monoclinic ScAlN2 (Pm) was studied in DFT (PBEsol), where its average electron effective mass equals 0.33 m₀.
Within PW91, Sr2ZrHfO6 (P4/mmm) (on the lattice of Sr2ZrTiO6) is found to have an average electron effective mass of 0.48 m₀.
Within DFT-LDA, orthorhombic BaSrTi2O6 (Amm2) (+1.5% uniaxial strain along [001]) is found to have an average electron effective mass of 0.62 m₀.
monoclinic CO2 (C2/c) was studied in GLLB-SC, where its average electron effective mass equals 1.11 m₀.